We ran r²SCAN on V₂Nb₂N₅ (#88) and found that its density is 6.38 g/cm³, its energy above competing phases is 84 meV/atom, its cohesive energy is 6.28 eV/atom and its states at Fermi level is 0.11 per eV per atom.